Compound & Case & Method & Remark & Result \\
\hline
gas-phase reaction CH2F2 → CH2F + F & - & RPBE//PBE0-D3(BJ) & not checked against measurements & enthalpy of reaction at 298 K 475.5 kJ/mol \\
gas-phase reaction CoF2 + NH3 → CoF(NH2) + HF & - & ωB97M(2)//PBE0-D3(BJ) & not checked against measurements & enthalpy of reaction at 298 K 59.4 kJ/mol \\
gas-phase reaction Rh(MeCp)(chd) → Rh(MeCp) + chd & chd: 1,3-cyclohexadiene & PBE0-D3(BJ) & not checked against measurements & enthalpy of reaction at 298 K 332.0 kJ/mol; reaction entropy ΔS at T = 298 K and p = 1 bar 212 J/(mol K) \\
gas-phase reaction Pt(CH2CHCH2)2 → Pt + CH2CHCH2CH2CHCH2 & - & optB88-vdW//PBE0-D3(BJ) & not checked against measurements; spin-orbit coupling is treated only roughly; a ground state's spin is unsure & enthalpy of reaction at 298 K 371.3 kJ/mol \\
gas-phase reaction Al(CH3CH2CH2CH2)(CH3)2 → Al(CH3CH2CH2CH2)(CH3) + CH3 & - & ωB97M-V//PBE0-D3(BJ) & not checked against measurements & enthalpy of reaction at 298 K 360.0 kJ/mol \\
gas-phase reaction SeHBr → Se + HBr & - & PBE0-D3(BJ) & not checked against measurements & enthalpy of reaction at 298 K 168.2 kJ/mol; reaction entropy ΔSr (298 K, 1 bar) 100 J/(mol K) \\
gas-phase reaction MoOF3 + SiH4 → Mo(O)HF2 + SiH3F & - & ωB97M(2)//PBE0-D3(BJ) & not checked against measurements & enthalpy of reaction at 298 K -40.9 kJ/mol \\
gas-phase abstraction from SiH3Cl by atomic hydrogen to form SiH3 and HCl & - & PBE0-D3(BJ)//ωB97X-D3(BJ) & - & ΔH_rxn at 298 K 24.1 kJ/mol \\
gas-phase ligand-exchange reaction RhCl(PF3)2 + AlH3 → RhH(PF3)2 + AlH2Cl & - & PW6B95-D3(BJ)//ωB97X-D3(BJ) & not checked against measurements & ΔH_rxn at 298 K -67.2 kJ/mol \\
gas-phase reaction TiCp(NMe2)3 → TiCpH(NMe2)2 + MeN=CH2 & - & r2SCAN-D4//PBE0-D3(BJ) & not checked against measurements & enthalpy of reaction at 298 K 178.5 kJ/mol \\
the gas-phase reaction P(NEt2)3 + NH3 → P(NH2)(NEt2)2 + HNEt2 & - & PBE0-D3(BJ) & not checked against measurements & enthalpy of reaction at 298 K 4.5 kJ/mol; reaction entropy ΔSr (298 K, 1 bar) 42 J/(mol K) \\
gas-phase reaction NiF2 + NH3 → NiF(NH2) + HF & - & ωB97M-V//PBE0-D3(BJ) & not checked against measurements & enthalpy of reaction at 298 K 36.6 kJ/mol; free energy change ΔG for the reaction at 298 K, 1 bar 35 kJ/mol; free energy change ΔG for the reaction at 500 K, 1 bar 33 kJ/mol; free energy change ΔG for the reaction at 700 K, 1 bar 31 kJ/mol \\
gas-phase reaction Ta(NtBu)(NEtMe)3 + H2 → Ta(NtBu)H(NEtMe)2 + HNEtMe & - & ωB97M(2)//PBE0-D3(BJ) & not checked against measurements & enthalpy of reaction at 298 K 82.5 kJ/mol \\
the gas-phase reaction Al(N(CH3)2)2(EtCp) → Al(N(CH3)2)(EtCp) + N(CH3)2 & - & optB88-vdW//PBE0-D3(BJ) & not checked against measurements & enthalpy of reaction at 298 K 333.4 kJ/mol \\
gas-phase reaction Al(acac)Cl2 → AlCl2 + acac & acac: acetylacetonate & RPBE//PBE0-D3(BJ) & not checked against measurements & enthalpy of reaction at 298 K 500.6 kJ/mol \\
gas-phase reaction Hf(CH3O)3Cp + Si(NH2)4 → Hf(CH3O)2(NH2)Cp + Si(NH2)3(OCH3) & second reactant: a molecular model of an amino group; surface modeled: silicon nitride & ωB97M-V//ωB97X-D3(BJ) & not checked against measurements & ΔH_rxn at 298 K 22.0 kJ/mol; Gibbs free energy of the products relative to the reactants at 100 °C and 1 bar 14.7 kJ/mol; Gibbs free energy of the products relative to the reactants at 200 °C and 1 bar 12.5 kJ/mol; Gibbs free energy of the products relative to the reactants at 300 °C and 1 bar 10.1 kJ/mol; Gibbs free energy of the products relative to the reactants at 400 °C and 1 bar 7.6 kJ/mol \\